Computed values

Crystal & System & Method & Remark & Energy of the heaped or upright form less the flat-lying form [eV] \\
\hline
Pt_3 cluster supported on a MoS$_2$ monolayer & unreacted with the surface & rev-vdW-DF2 & the same calculation in r2SCAN+rVV10 missed its lab check & -0.50 \\
Cu_2/1T-PtSe$_2$ (monolayer) & unreacted with the surface & rev-vdW-DF2 & the same calculation in r2SCAN+rVV10 missed its lab check & 0.29 \\
cluster of 5 In atoms on Ru(0001) precovered with 0.25 ML of O at hcp sites in a (2×2) pattern & unreacted with the surface & DFT (PBEsol) & the same calculation in r2SCAN+rVV10 missed its lab check & 0.69 \\
Ru_3 cluster supported on a WS$_2$ monolayer & unreacted with the surface & r2SCAN+rVV10 & this method missed its lab check & 0.07 \\
Au_4 cluster adsorbed on Mo(110) & unreacted with the surface & DFT (PBEsol) & the same calculation in r2SCAN+rVV10 missed its lab check; a larger cell may hold a lower, longer shape & 0.96 \\
2-atom Al cluster on TiN(111) capped by 1 ML NH occupying the N sites of the following layer & unreacted with the surface & RPBE & the same calculation in r2SCAN+rVV10 missed its lab check; an idealized termination & 0.99 \\
In_3 cluster on α-Al$_2$O$_3$(0001) hydroxylated with 15.3 bridging OH per nm² & unreacted with the surface & DFT (PBEsol) & the same calculation in r2SCAN+rVV10 missed its lab check & -0.02 \\
Ti_6 on monolayer h-BN & unreacted with the surface & r2SCAN+rVV10 & this method missed its lab check & -0.64 \\
Ru_5 cluster on the clean wurtzite ZnO(10$\bar{1}$0) surface & unreacted with the surface & r2SCAN+rVV10 & this method missed its lab check; the flat form isn't level & -0.08 \\
W_3/β-Si$_3$N$_4$(0001) (bare surface) & unreacted with the surface & rev-vdW-DF2 & the same calculation in r2SCAN+rVV10 missed its lab check; the surface is metastable, as it has a lower form & 0.59 \\
Rh_3 cluster adsorbed on Pt(111) & unreacted with the surface & DFT (PBEsol) & the same calculation in r2SCAN+rVV10 missed its lab check; the heaped form may be barely stable, or a saddle; its magnetic state differs between methods & 1.90 \\
a 5-atom W cluster on monolayer MoSe2 & unreacted with the surface & r2SCAN+rVV10 & this method missed its lab check & -2.51 \\
Mo_3 cluster on α-cristobalite SiO$_2$(101) (4.9 NH$_2$/nm²) & unreacted with the surface & rev-vdW-DF2 & the same calculation in r2SCAN+rVV10 missed its lab check; may include a change of the surface itself; rests on an intact structure that is metastable against reacting with the surface; the surface is metastable, as it has a lower form & -0.35 \\
Co_6 cluster adsorbed on Al(111) & unreacted with the surface & RPBE & the same calculation in r2SCAN+rVV10 missed its lab check; a larger cell may hold a lower, longer shape; rests on an intact structure that is metastable against reacting with the surface & 0.69 \\
a 4-atom Pd cluster on bare monoclinic HfO2(-111) & unreacted with the surface & r2SCAN+rVV10 & this method missed its lab check & -0.48 \\
4-atom tungsten cluster adsorbed on θ-TaN(0001) whose next N sites are all filled by NH & unreacted with the surface & DFT (PBEsol) & the same calculation in r2SCAN+rVV10 missed its lab check; rests on an intact structure that is metastable against reacting with the surface; an idealized termination; the flat form isn't level & -3.69 \\
Mo_6 cluster adsorbed on Cu(111) & unreacted with the surface & r2SCAN+rVV10 & this method missed its lab check; a larger cell may hold a lower, longer shape; rests on an intact structure that is metastable against reacting with the surface & 0.24 \\
Pt_3 cluster adsorbed on W(110) & unreacted with the surface & DFT (PBEsol) & the same calculation in r2SCAN+rVV10 missed its lab check & 2.66 \\
Rh_4 on clean rutile TiO$_2$(110) & unreacted with the surface & HSE06+D3(BJ)//r2SCAN+rVV10 & the same calculation in r2SCAN+rVV10 missed its lab check; depends on the slab's thickness & -0.10 \\
iridium cluster (n = 6) on a bare ZrN(100) substrate & unreacted with the surface & RPBE & the same calculation in r2SCAN+rVV10 missed its lab check; the program warned about an electronic state; the flat form isn't level & -1.18 \\
Ag_3/graphene & unreacted with the surface & r2SCAN+rVV10 & this method missed its lab check & -0.22 \\
a 4-atom Ni cluster on bare GaN(10-10) & unreacted with the surface & rev-vdW-DF2 & the same calculation in r2SCAN+rVV10 missed its lab check & 0.73 \\
Al_5 cluster supported on a WSe$_2$ monolayer & unreacted with the surface & r2SCAN+rVV10 & this method missed its lab check; the program warned about an electronic state & -0.10 \\
5-atom Ru cluster on the bare (001) surface of tetragonal, β-Mo$_2$N-type W$_2$N & unreacted with the surface & RPBE & the same calculation in r2SCAN+rVV10 missed its lab check; a larger cell may hold a lower, longer shape; rests on an intact structure that is metastable against reacting with the surface; the surface is metastable, as it has a lower form & 0.49 \\
W_4 cluster adsorbed on Ir(111) & unreacted with the surface & RPBE & the same calculation in r2SCAN+rVV10 missed its lab check & 0.68 \\
3-atom Mo cluster on CH$_3$-terminated Si(111), with one CH$_3$ per top-layer Si atom & unreacted with the surface & r2SCAN+rVV10 & this method missed its lab check; rests on an intact structure that is metastable against reacting with the surface; the flat form isn't level & -0.07 \\
W_5/1T-HfS$_2$ (monolayer) & unreacted with the surface & rev-vdW-DF2 & the same calculation in r2SCAN+rVV10 missed its lab check; rests on an intact structure that is metastable against reacting with the surface; the flat form isn't level & -2.03 \\
tantalum cluster (n = 6) on a bare TiC(100) substrate & unreacted with the surface & RPBE & the same calculation in r2SCAN+rVV10 missed its lab check; a larger cell may hold a lower, longer shape & 0.73 \\